Relaxed structures from a DFT study of the aqueous cleavage of the Ge-H bond of Ge(GeH3)3-H (a cluster model of germanium) by HF with H3O⁺; 3 further explicit waters, its parts already together

They can include metastable forms and fragments. Learned potentials proposed many of the starting structures.

The reactants' complex (1 F, 4 Ge, 20 H and 4 O atoms, charge +1, singlet), relaxed in B3LYP-D4 in a continuum of water:
29
pbc="F F F"
Ge 0.768 2.108 0.67
Ge -0.922 1.068 -0.747
Ge -2.884 2.509 -0.89
Ge -0.029 0.652 -2.978
H -1.348 -0.278 -0.12
F -1.183 -2.961 1.331
O 2.131 -0.947 2.259
O 2.069 -1.474 -0.407
O -0.526 -1.092 2.617
O 0.028 -2.739 -0.893
H 0.878 3.612 0.343
H 2.157 1.473 0.45
H 0.406 1.968 2.165
H -3.986 1.872 -1.765
H -3.481 2.78 0.508
H -2.5 3.866 -1.517
H 1.417 0.112 -2.914
H -0.89 -0.381 -3.737
H -0.009 1.959 -3.798
H -0.896 -0.289 2.211
H 2.033 -0.61 -0.85
H 2.502 -0.065 2.433
H 2.653 -1.56 2.802
H 2.123 -1.275 0.565
H 0.938 -2.15 -0.679
H -0.893 -2.097 1.926
H 0.464 -1.002 2.532
H -0.485 -2.845 -0.027
H -0.534 -2.212 -1.49

The products' complex (1 F, 4 Ge, 20 H and 4 O atoms, charge +1, singlet), relaxed in B3LYP-D4 in a continuum of water:
29
pbc="F F F"
Ge -1.511 -0.434 -0.945
Ge 0.735 -1.408 -1.027
Ge 2.24 -0.424 -2.685
Ge 0.801 -3.838 -0.756
H 0.1 3.061 -1.619
F 1.501 -0.824 0.582
O -2.893 2.173 1.595
O 1.32 1.914 0.941
O -0.599 1.543 2.603
O -0.323 -1.01 2.662
H -1.426 1.102 -0.877
H -2.278 -0.962 0.281
H -2.255 -0.847 -2.23
H 1.69 -0.737 -4.088
H 3.651 -1.022 -2.536
H 2.297 1.101 -2.479
H 2.258 -4.313 -0.603
H -0.006 -4.234 0.495
H 0.173 -4.486 -2.003
H 0.618 3.615 -1.548
H -2.859 2.059 0.63
H 1.036 2.316 0.103
H -3.128 3.105 1.732
H -1.499 1.806 2.199
H 1.51 0.977 0.726
H -0.566 0.519 2.675
H 0.139 1.779 1.925
H 0.375 -1.087 1.978
H -1.099 -1.443 2.269
